With HSE, we obtain for interstitial B near the interface of HfO2/SiO2 on Si(001) (model 2) (0.0 Å into the amorphous SiO2 from interface 3, the second interface of SiO2 with HfO2, bonded to 2 O at charge +3, bonded to 2 Hf + 1 O at charge -1) (remark: one site in one model; its depth differs with its charge; this method missed its lab check) a Fermi contact coupling of 11B at the atom carrying the most spin, charge state +2 of 788.7 MHz.